| Formula | Space group | Functional | Plasma frequency [eV] | Rms Fermi velocity [×10⁵ m/s] | Resistivity times mean free path [×10⁻¹⁶ Ω m²] | Lowest plasma frequency [eV] | Highest plasma frequency [eV] | Resistivity times mean free path along best axis [×10⁻¹⁶ Ω m²] |
|---|---|---|---|---|---|---|---|---|
| Ga3 Ge1 Pt12 | P4/mmm | DFT (r2SCAN) | 3.01 | 3.14 | 18.4 | 2.89 | 3.07 | 17.0 |